crystal & symmetry & case & method & remark & result \\
\hline
HfO2 & Pca21 & As on Hf's site & r²SCAN & - & Bader charge of the As atom (defect charge +1) 2.79 e; Bader charge of the As atom (defect charge -1) 1.86 e \\
2H-molybdenum diselenide & - & As dopant on a Mo site (AsMo) & r2SCAN+rVV10 & this charge state isn't settled & Bader charge of the As atom (defect charge +1) 0.40 e; Bader charge of the As atom (defect charge -2) 0.45 e \\
monoclinic zirconium dioxide & - & As in an interstitial position (As_i) & r²SCAN & - & Bader charge of the As atom (defect charge +5) 2.76 e; Bader charge of the As atom (defect charge +3) 1.85 e; Bader charge of the As atom (defect charge +1) 0.72 e; Bader charge of the As atom (defect charge -1) -0.26 e; Bader charge of the As atom (defect charge -3) -1.12 e \\
rhombohedral BTO & R3m, rhombohedral & As in an interstitial position (As_i) & r²SCAN & - & Bader charge of the As atom (defect charge +5) 2.47 e; Bader charge of the As atom (defect charge +3) 1.71 e; Bader charge of the As atom (defect charge +1) 0.93 e; Bader charge of the As atom (defect charge -1) -0.08 e \\
ordered Hf0.5Zr0.5O2 & P21, monoclinic & As dopant on a Hf site (AsHf), ordered alloy & r²SCAN & - & Bader charge of the As atom (defect charge +1) 2.79 e; Bader charge of the As atom (defect charge -1) 1.85 e \\
zinc-blende boron phosphide & F-43m, cubic & As in an interstitial position (As_i) & r²SCAN & - & Bader charge of the As atom (defect charge +1) -0.07 e; Bader charge of the As atom (defect charge 0) -0.31 e; Bader charge of the As atom (defect charge -1) -0.25 e \\
indium gallium zinc oxide & R3m, rhombohedral & As dopant on a Zn site (AsZn) & r²SCAN & this charge state isn't settled & Bader charge of the As atom (defect charge +3) 2.81 e; Bader charge of the As atom (defect charge +1) 1.80 e \\
PZT 50/50 & R3m, rhombohedral & As dopant on a Pb site (AsPb), Wyckoff 3a site, 9-fold coordinated by O, mean neighbour distance 2.77 Å & r²SCAN & this charge state isn't settled & Bader charge of the As atom (defect charge -1) 0.70 e \\
germanium & - & As in an interstitial position (As_i) & r²SCAN & - & Bader charge of the As atom (defect charge +1) -0.34 e; Bader charge of the As atom (defect charge 0) -0.40 e; Bader charge of the As atom (defect charge -1) -0.55 e \\
Al3N4Y & Cm, monoclinic & As dopant on an Al site (AsAl), alloy with ordered site occupancy, 2a crystallographic site with 4 adjacent nitrogen atoms, 1.96 Å away on average & r²SCAN & - & Bader charge of the As atom (defect charge +2) 2.17 e; Bader charge of the As atom (defect charge 0) 1.22 e; Bader charge of the As atom (defect charge -2) 0.16 e; Bader charge of the As atom (defect charge -3) -0.36 e \\
ferroelectric LiTaO3 & R3c & As on Ta's site & r²SCAN & this charge state isn't settled & Bader charge of the As atom (defect charge +2) 2.96 e \\
α-quartz SiO2 & P3221 & As on Si's site & r²SCAN & - & Bader charge of the As atom (defect charge +1) 2.99 e; Bader charge of the As atom (defect charge 0) 2.31 e; Bader charge of the As atom (defect charge -1) 1.90 e \\